First-principles data

Formula & Space group & Method & Remark & Result \\
\hline
Sr$_{3}$Y$_{8}$CuF$_{32}$ & P1 & r2SCAN0 & - & theoretical E$_{g}$ 6.6 eV \\
Ba$_{3}$ZnO(100) & I4/mcm & r²SCAN & on (100) & dissociative adsorption barrier of gas-phase NH$_{3}$ (r2SCAN) 0.00 eV \\